DFT results

## CoPd2Ni9 (I4/mmm, tetragonal), I4/mmm chemical order, 67% hetero-pairs
MACE-MPA-0 (machine-learned potential) results
formation energy: 0.04 eV per atom

## C10H16N4O4 (P21/c, monoclinic)
rVV10 results
lowest optical phonon at the zone centre (negative if imaginary): 22.89 cm⁻¹

## Mg4SnSe5 (R-3m, rhombohedral)
DFT-PBEsol results
volume: 21.6 Å³ per atom

## Pb4CdS4Se (R3m)
DFT (r2SCAN) results
mean electron effective mass: 0.19 electron masses